First-principles data

hexagonal SrAgGa intermetallic in P63/mmc was studied in r²SCAN, where its interband ε2 (3 eV) equals 3.1 and its interband ε2 (5 eV) equals 4.4.

trigonal CaAu2Zn2In intermetallic in P-3m1 was studied in r²SCAN, where its interband ε2 (0.5 eV) equals 73, its interband ε2 (0.75 eV) equals 41, its interband ε2 (1 eV) equals 26, its interband ε2 (1.25 eV) equals 20, its interband ε2 (1.5 eV) equals 21 and its interband ε2 (2 eV) equals 17.